DFT results

| compound | space group | system | method | computed minimum direct band gap [eV] |
|---|---|---|---|---|
| Li2HfWO6 | R3 | - | HSE06@PBE | 4.941 |
| Ga2SiTe | P3m1, No. 156 | biaxially strained by -1% in the (0001) plane | DFT-HSE06 | 0.291 |